{"formula": "W", "sg": "Im3̄m", "case": "one bromine atom captured by a single vacancy, bromine uptake from gaseous Br₂ at a site bordered by 14 W, counting the cost of creating the vacancy", "xc": "PBEsol on rescaled r2SCAN geometries", "remark": "not checked against measurements", "energy of solution ΔE_sol (ZPE not included) [eV]": 4.01, "E_sol incl. r2SCAN ZPE [eV]": 4.01}
{"formula": "bare Si(001)-2×1", "case": "band of the rock of GeH2 bonded to Ge and Si (mixed with the rock of GeH2 bonded to Ge; motion of the slab's own bonds; one mode per cell) at the reacting site after the step Ge2H6(g) → Ge2H5* + H* (at neighbouring atoms of two dimers in one row (bare Si and bare Si)), supercell cross-section 2.4 nm²", "xc": "r2SCAN+rVV10", "remark": "not checked against measurements; this method's intensities are noisy on Si and Ge, and weak ones by twofold or more; the product may have lower forms; less sure, as it couples to atoms that were held", "out-of-plane IR intensity per cell [km/mol]": 0.0}
{"formula": "Ru (101̄0), bare", "case": "aniline adsorbed, simulation cell cross-section 0.92 nm²", "xc": "transition-state theory on r2SCAN+rVV10", "remark": "r2SCAN+rVV10's magnetism here may be an artefact", "Arrhenius activation energy of molecular desorption at 250 °C [eV]": 3.15, "log10 of the frequency factor for molecular desorption in s⁻¹ at 250 °C": 19.3, "log10 of the rate constant for non-dissociative desorption in s⁻¹ at 150 °C": -18.2, "log10 of the rate constant for non-dissociative desorption in s⁻¹ at 250 °C": -11.0, "log10 of the rate constant for non-dissociative desorption in s⁻¹ at 350 °C": -6.2, "log10 of the rate constant for non-dissociative desorption in s⁻¹ at 450 °C": -2.7}
{"formula": "a-HfO₂ with an OH site density of 6.7 sites/nm²", "case": "reaction O-H* + MoO2Cl2 → O-MoO2Cl* + HCl at a full inhibitor layer of butanethiol (bound by BuSH + OH* → C4H9S* + H2O; 3.3 per nm²), simulation cell cross-section 1.19 nm²", "xc": "rev-vdW-DF2//r2SCAN+rVV10", "remark": "not checked against measurements; one patch of a glass that a learned potential made", "reaction energy before product desorption, relative to the separated reactants [eV]": -0.38, "reaction energy from the separated reactants to the separated products [eV]": -0.13}
{"formula": "θ-TaN(0001), with a full layer of NH in the places of the next N", "case": "surface N atom (bonded to 6 Ta; 2.7 Å below the surface's top heavy atom; one of 12 alike)", "xc": "r2SCAN on r2SCAN+rVV10 geometries", "remark": "an idealized termination", "ground-state QTAIM charge of N [e]": -1.63, "Q_Bader of N (final state, incl. core-hole charge) [e]": -1.36}
{"formula": "polar orthorhombic (space group No. 29) HfO₂ co-substituted with Y (6.25% of cation sites) and Sc (6.25% of cation sites) plus compensating O-site vacancies (3.12% of O sites)", "case": "zero stress, single Hf₂₈Y₂Sc₂O₆₂ SQS, homogeneous polarization switching via the tetragonal phase", "xc": "r2SCAN+rVV10", "remark": "not checked against measurements", "ferroelectric switching energy barrier [meV per formula unit]": 45.0, "relative energy of the reversed state (initial state = 0, dopants not redistributed) [meV per formula unit]": 18.4, "Ps along c (ΔP/2) [μC cm⁻²]": 44.9}
{"formula": "amorphous In-Ga-O with In:Ga = 3:1", "case": "O atom (of a hydroxyl; neighbours Ga at 1.92 Å (which has 3 O), In at 2.32 Å (6 O), In at 2.34 Å (6 O); H at 0.970 Å; 0.97 Å from the defect) at an O vacancy holding two H (charge +2; as one H on metal and a hydroxyl; the missing O was bonded to 2 In and 2 Ga; nearest metals Ga at 2.0 Å, In at 2.2 Å, Ga at 2.2 Å, In at 2.7 Å and Ga at 3.4 Å)", "xc": "HSE06 ΔSCF on r2SCAN geometries", "remark": "a learned potential made the glass; without the cell's charged background, about 0.2 eV higher per unit of positive charge", "O 1s core-level shift (CLS) from the mean O binding energy in the pristine film [eV]": 2.42}
{"formula": "OH⁻ loss from Mo(OH)₂⁻ to form Mo(OH) in the gas phase", "xc": "ωB97M-V//ωB97X-D3(BJ)", "remark": "not checked against measurements", "energy change on dissociation at 0 K [eV]": 3.40}
{"formula": "the reaction Al(C2H5)I* → AlI* + C2H5* on Al-terminated Al3Ta(110)", "xc": "rev-vdW-DF2", "remark": "this method puts whole depositions too far uphill; the surface itself rearranges", "ΔE_rxn (species adsorbed separately) [eV]": 0.55}
{"formula": "reactant complex of the gas-phase reaction Al(CH3CH(CH3)O)(CH3)2 + Si(CH3)(OSiH3)3 → Al(CH3)3 + Si(OSiH3)3(OCH(CH3)2)", "case": "singlet; second reactant: a molecular model of a methyl; surface modeled: a low-k organosilicate", "xc": "PW6B95-D3(BJ)//ωB97X-D3(BJ)", "remark": "not checked against measurements", "298 K enthalpy referenced to the isolated reactants [kJ mol⁻¹]": -93.5}
{"formula": "W/t-WSi₂(112) adlayer system with atomic W on the Si termination", "case": "cell cross-section 1.24 nm^2", "xc": "RPBE//rev-vdW-DF2", "remark": "not checked against measurements; the surface itself rearranges; at best metastable in rev-vdW-DF2; lies above a mixture of thinner and denser layers in rev-vdW-DF2; may be far too high, as forms that rebuild the surface were set aside", "mean energy of formation per adsorbate from W(s) at 8.0 per nm² [eV]": 0.96, "mean energy of formation per adsorbate from W(s) at 12.9 per nm² [eV]": 0.97, "mean energy of formation per adsorbate from W(s) at 14.5 per nm² [eV]": 0.95}
{"formula": "InP", "sg": "F4̄3m", "case": "In-site Si in the core of the 90° In-core Shockley partial, Burgers vector 1/6⟨112⟩, line along ⟨110⟩, glide plane (111), core structure: glide set, with the double-period reconstruction, one defect per 16.7 Å of line", "xc": "r2SCAN", "remark": "this method missed its lab check in Si; includes the potential of a charged line, which depends on the cell", "defect–dislocation interaction energy, attraction counted as positive, Fermi energy 0.54 eV above the valence band edge [eV]": 0.67, "defect–dislocation interaction energy, attraction counted as positive, Fermi energy 1.03 eV above the valence band edge [eV]": 0.67}
{"formula": "amorphous 2:3:1 indium-gallium-zinc oxide", "case": "O atom (of those within 4 Å) whose 1s level changes most at an O vacancy holding one H (charge -1; with two electrons trapped on metals)", "xc": "HSE06 ΔSCF on r2SCAN geometries", "remark": "not checked against measurements; a learned potential made the glass; most sites may ionize in a larger cell; some sites include a lasting rearrangement of the glass; most sites are probably less stable than at charge +1", "O 1s binding energy shift scatter (1σ, 6 sites) [eV]": 0.54}
{"formula": "fourth transition state in the aqueous cleavage of the Si-O bond of SiF3-OSi(OSiH3)3 (a cluster model of SiO2) by HF", "case": "3 further explicit waters, etchant at 1 mol/L, associative path; at this point: Si-O breaks and H transfer", "xc": "B3LYP-D4/C-PCM", "Si–O(leaving group) distance [Å]": 3.054, "modulus of the imaginary frequency ωi [cm-1]": 49}
{"formula": "Al", "sg": "Fm-3m", "case": "cleavage through a sheet of Mo on Al sites in the (111) plane, 3.63 Mo per nm² or 1 per 4 primitive cells of the plane, neutral cell, cut between atomic planes 2.30 Å apart", "xc": "RPBE on rescaled r2SCAN geometries", "remark": "the same calculation in r2SCAN missed its lab check", "relaxed ΔW_sep per Mo atom (bulk-to-surface E_seg, negative if embrittling) [eV]": 0.48, "relaxed (W_sep − W_sep,pure)/W_sep,pure [%]": 17.8}
{"formula": "CuAu-type GaInAs₂", "case": "antisite As on the In sublattice, total spin moment of 0 μB in the +2 charge state and 1 μB in the +1 charge state", "xc": "DD-r2SCAN", "configuration-coordinate difference ΔQ between the q = +2 and q = +1 equilibrium geometries [amu^½ Å]": 2.20, "peak atomic displacement for the +2/+1 charge-state pair [Å]": 0.10}
{"formula": "rock-salt ZrN", "sg": "Fm-3m", "case": "interstitial O, in the lowest form on its migration path", "xc": "PBEsol", "remark": "not checked against measurements", "Ω_rel [Å3]": 10.6}
{"formula": "the gas-phase dissociative ionization e⁻ + InBrI → InI⁺ + Br + 2 e⁻", "xc": "ωB97M-V//ωB97X-D3(BJ)", "remark": "not checked against measurements", "Eth (thermochemical, 0 K) [eV]": 10.25}
{"formula": "gaseous AlH3(PH3)", "case": "name: trihydrido(phosphine)aluminium", "xc": "binary-encounter-Bethe (BEB) theory on Hartree-Fock orbitals with an ωB97M-V threshold", "remark": "not checked against measurements", "Maxwellian electron-impact ionization rate coefficient at Te = 2 eV [m³/s]": 3.5e-16, "Maxwellian electron-impact ionization rate coefficient at Te = 3 eV [m³/s]": 2.8e-15, "Maxwellian electron-impact ionization rate coefficient at Te = 5 eV [m³/s]": 1.7e-14, "Maxwellian electron-impact ionization rate coefficient at Te = 10 eV [m³/s]": 7.9e-14}
{"formula": "amorphous 4:2:3 indium-gallium-zinc oxide", "case": "In atom (neighbours O at 2.08, 2.12, 2.13, 2.24 and 2.25 Å; nearest metal Ga at 3.19 Å; 2.34 Å from the defect) at an O vacancy (charge +2; the missing O was bonded to 2 In and 1 Ga; nearest metals In at 2.3 Å, In at 2.3 Å, Ga at 2.4 Å, Zn at 2.6 Å and Zn at 3.4 Å)", "xc": "r2SCAN ΔSCF", "remark": "not checked against measurements; a learned potential made the glass; without the cell's charged background, about 0.2 eV higher per unit of positive charge", "In 3d core-level shift (CLS) from the mean In binding energy in the pristine film [eV]": 0.63}
{"formula": "AlNi", "sg": "Pm3̄m", "case": "Ti substitutional on Ni", "xc": "PBEsol + defect scattering theory", "remark": "not checked against measurements; it's magnetic in only some functionals", "Δρ0/c in the dilute limit [μΩ cm per at.%]": 18.9}
{"formula": "the gas-phase reaction Hf(N(CH3)2)3Cp + cyclo[CH2SiH2CH2SiH2] → Hf(CH2SiH2CH2SiH2N(CH3)2)(N(CH3)2)2Cp", "case": "second reactant: a molecular model of a carbosilane ring of two Si; surface modeled: a low-k organosilicate", "xc": "ωB97M-V//ωB97X-D3(BJ)", "remark": "not checked against measurements", "heat of reaction ΔH at 298 K [kJ mol⁻¹]": -73.3, "ΔG_rxn (100 °C, 1 bar) [kJ mol⁻¹]": -2.7, "ΔG_rxn (200 °C, 1 bar) [kJ mol⁻¹]": 17.0, "ΔG_rxn (300 °C, 1 bar) [kJ mol⁻¹]": 36.7, "ΔG_rxn (400 °C, 1 bar) [kJ mol⁻¹]": 56.4}
{"formula": "O-site vacancy in a low-density amorphous InGaZnO₄ model (5.24 g/cm³)", "case": "realization no. 7 of the 168-atom cell", "xc": "HSE06 (relaxed in HSE06)", "remark": "a learned potential made the glass; not checked against measurements; the RPA puts such levels lower in energy", "thermodynamic (+2/0) level measured downwards from the conduction band minimum, with the site optimized separately for each charge state [eV]": 0.21}
{"formula": "polar Pca2₁ ZrO₂ with cation-site fractions of 3.12% Gd and 3.12% Ta", "case": "fully relaxed, one Zr₃₀GdTaO₆₄ special quasirandom structure (SQS), single-domain, x_1 along the long axis and x_3 along P, with P referenced to fluorite", "xc": "r2SCAN", "remark": "not checked against measurements", "elastic constant C44 [GPa]": 85, "elastic constant C55 [GPa]": 81, "elastic constant C66 [GPa]": 119}
{"formula": "RuLuGe", "sg": "Pnma", "case": "geometry optimized at the r²SCAN level, axis convention b < a < c", "xc": "HSE06 + Boltzmann transport with a constant mean free path", "remark": "the same calculation in r2SCAN missed its lab check; so anisotropic that a polycrystal's value can lie far from the mean", "apparent carrier concentration from the magnitude of the mean Hall coefficient at 295 K [×10²² cm⁻³]": 1.08, "ratio of Hall mobility to mean free path (in nm) at 295 K [cm2/V·s]": 3.80}
{"formula": "a-TiO₂ with an OH site density of 4.1 sites/nm²", "case": "reaction Ru(tmm)(CO)3 → Ru(tmm)(CO)2* + CO (Ru(tmm)(CO)3 = tricarbonyl(trimethylenemethane)ruthenium) at a full inhibitor layer of acetic acid (bound by AcOH + OH* → C2H3O2* + H2O; 4.1 per nm²), less one molecule per cell,, simulation cell cross-section 1.46 nm²", "xc": "r2SCAN+rVV10", "remark": "not checked against measurements; from a constrained structure, not a true saddle; one patch of a glass that a learned potential made", "transition-state level, with the zero of energy at the separated reactants [eV]": 0.95, "surface reaction barrier starting from the adsorbed state [eV]": 1.74, "shift of the transition-state energy by the inhibitor, inhibited less uninhibited surface, each at its best site [eV]": -0.03}
{"formula": "gaseous Ni(C2H4)(CO)2", "case": "name: dicarbonyl(ethylene)nickel", "xc": "ωB97X-D3(BJ)", "q_Hirshfeld(Ni) [e]": 0.03, "total Hirshfeld charge of the C2H4 fragment [e]": -0.03, "Hirshfeld charge on each CO ligand [e]": 0.00}
{"formula": "transition state in the aqueous cleavage of the Ge-H bond of GeH(GeH3)2-H (a cluster model of germanium) by HF2⁻ with NH4⁺", "case": "3 further explicit waters, etchant at 1 mol/L, its parts already together, direct path with no adduct; at this point: 2 Ge-F bonds form, Ge-H breaks and H transfer", "xc": "B3LYP-D4/C-PCM", "Ge–H(leaving group) distance [Å]": 1.933, "modulus of the imaginary frequency ωi [cm-1]": 560}
{"formula": "3.12 cat.% Y + 3.12 cat.% Sc co-doped tetragonal ZrO₂ (P42/nmc) with compensating O vacancies on 1.56% of O sites", "case": "stress-free, Zr₃₀YScO₆₃ SQS supercell, one configuration", "xc": "r2SCAN+rVV10", "O effective coordination number": 3.4, "mean bond distance of O to its bonded neighbours [Å]": 2.161}
{"formula": "HfZrO4", "sg": "Pc", "case": "Al on Hf's site, polar orthorhombic phase, Hf and Zr in alternate (001) planes, charge -1, atom: O with 1 Hf at 2.01 Å and 2 Zr at 2.02 to 2.13 Å, 2.8 Å from the defect", "xc": "PBEsol ΔSCF on r2SCAN geometries", "remark": "such values missed their lab check", "O 1s BE shift referenced to the same crystallographic site in the pristine host [eV]": -0.63, "O 1s core-level binding energy shift relative to the average over O sites in the perfect crystal [eV]": -0.40}
{"formula": "Sc3MgRu2", "sg": "P4/mmm", "xc": "r2SCAN + Boltzmann transport", "remark": "this method missed its lab check", "electrical resistivity due to phonon scattering at 373 K, current along a [μΩ cm]": 16.5, "electrical resistivity due to phonon scattering at 373 K, current along c [μΩ cm]": 13.4, "phonon-limited electrical resistivity at 373 K, averaged over directions [μΩ cm]": 15.3}
{"formula": "Ir(111), with a quarter layer of O in fcc hollows (2×2)", "case": "O atom (in C4H10AlO; bonded to C and Al, and to Ir of the surface) of reacted AlMe2(OiPr) (split into C4H10AlO (on Ir and O) and CH3 (on O)), coverage 0.98 per nm²", "xc": "PBEsol ΔSCF on r2SCAN+rVV10 geometries", "remark": "not checked against measurements; other products may be lower", "core-level O 1s binding-energy shift (relative to O bonded to C and Al in gaseous AlMe2(OiPr), after adding the adsorbate-free surface's work function) [eV]": -0.17}